compound; space group; case; theory; remark; result
La4N2Se3; C2/c; N-site vacancy; r²SCAN+rVV10 with HSE06 band edges; further charges may be stable; "0–0 transition energy for electron capture starting from charge state +3 1.32 eV; Franck-Condon shift dFC for capture of an electron by a center of charge +3 0.47 eV; avg. phonon energy (e⁻ capture at q = +3) 29 meV; lower bound on the Huang–Rhys factor S for electron capture in charge state +3 16.3; classical barrier height Eb for radiationless electron capture at defect charge +3 0.38 eV; free-to-bound emission peak (radiative electron capture, initial q = +3) 0.85 eV"
HfZrO4; Pc; substitutional Mg on the Hf site neighboring substitutional La on the Zr site, chemically ordered alloy; HSE; "the host may rearrange around La_Zr–Mg_Hf(0); the host may rearrange around La_Zr–Mg_Hf(-1)"; "(0/−) acceptor level above the valence band 1.07 eV; (0/−) acceptor level below the conduction band 4.51 eV"
monoclinic Ga2O3; -; substitutional Ti on the Ga site neighboring substitutional S on the O site; HSE; -; "total magnetic moment in charge state +3 0 μ_B; total magnetic moment in charge state +1 0 μ_B; total magnetic moment in charge state 0 1 μ_B"
SbSe2; P-3m1; -; r²SCAN+rVV10; -; "exfoliation energy normalised by in-plane area 21.0 meV/Å^2; E_exf 90 meV per atom; exfoliation energy relative to a lower-energy bulk stacking 24.0 meV/Å^2; monolayer density of states at the Fermi level 0.80 per eV per atom; single-layer work function Φ 5.40 eV"
BaMg6Ag4; P-6m2; (11-20) surface, ending in Mg2Ag over BaMg2Ag2; r²SCAN; -; average surface stress (fxx + fyy)/2 (positive in tension) 0.6 N/m
Hf2RuPdBi2; I-42d; interstitial H, in the growth that favours it most; r²SCAN with HSE06 band edges; -; defect formation enthalpy with the Fermi energy at midgap 1.01 eV
BeCdGe2P4; I-4; P-site vacancy; r²SCAN with HSE06 band edges; further charges may be stable; "0–0 transition energy for electron capture starting from charge state 0 0.99 eV; Franck-Condon shift dFC for capture of an electron by a center of charge 0 0.21 eV; avg. phonon energy (e⁻ capture at q = 0) 33 meV; lower bound on the Huang–Rhys factor S for electron capture in charge state 0 6.4; classical barrier height Eb for radiationless electron capture at defect charge 0 0.74 eV; free-to-bound emission peak (radiative electron capture, initial q = 0) 0.78 eV"
La3AgSiS7; P63; substitutional Zr on the La site; r²SCAN with HSE06 band edges; further charges may be stable; 300 K emission peak width (FWHM) for capture of a VBM hole by the 0 charge state 0.35 eV
anorpiment (As2S3); P-1; substitutional Mg on the As site, Wyckoff 2i, at 0.06 0.14 0.33 in direct coordinates; r²SCAN+rVV10 with HSE06 band edges; -; "(+/−) transition level above the valence band 0.97 eV; (+/−) transition level below the conduction band 1.66 eV"
BiSnSbO6; P312; Ni on Sn's site; HSE; further charges may be stable; "(0/−) acceptor level above the valence band 0.61 eV; (0/−) acceptor level below the conduction band 2.84 eV; (−/2−) double acceptor level above the valence band 0.84 eV; (−/2−) double acceptor level below the conduction band 2.60 eV"
monoclinic HfO2; P21/c; Si on Hf's site next to Ti on Hf's site; HSE; the host may rearrange around Si_Hf–Ti_Hf(+2); total magnetic moment in charge state +2 2 μ_B
Ru0.75Fe0.25Al6; Cmcm; random alloy; r²SCAN; -; "mixing energy 1.4 meV per atom; interaction parameter Ω 0.051 eV per shared site; density 3.90 g/cm3; V/V_Vegard − 1 0.1 %"